| compound | theory | remark | result |
|---|---|---|---|
| splitting of adsorbed cyclo[CH(SiI2)CHCHCHCH] into adsorbed Cp and adsorbed SiI2 on the Si-terminated (111) facet of CoSi2 | rev-vdW-DF2 | this method missed its lab check | activation barrier from the adsorbed reactant 0.42 eV |
| the reaction Ti(CH3CH(CH3)O)(NH2)* → Ti(CH3CH(CH3)O)* + NH2* on N/Ti-terminated TiN(100) | optB88-vdW//rev-vdW-DF2 | the same calculation in rev-vdW-DF2 missed its lab check | activation barrier from the adsorbed reactant 2.12 eV |
| the reaction Al(CH3)I2* → Al(CH3)I* + I* on Cu(111) | rev-vdW-DF2 | this method missed its lab check | activation barrier from the adsorbed reactant 0.04 eV; energy of the transition state relative to the gas-phase reactant -2.20 eV |
| the reaction IrCl(CO)* → Ir(CO)* + Cl* on Al/Ir-terminated IrAl(110) | r2SCAN+rVV10//rev-vdW-DF2 | the same calculation in rev-vdW-DF2 missed its lab check | activation barrier from the adsorbed reactant 0.61 eV |